BLYP predicts that intermetallic FeCoPdMn (space group No. 47) has a calculated band-gap energy of 0.00 eV. PBE+D3(BJ) predicts that the zirconium tin oxide ZrSnO$_4$ (space group No. 164) has a mean atomic volume of 13.8 Å^3/atom.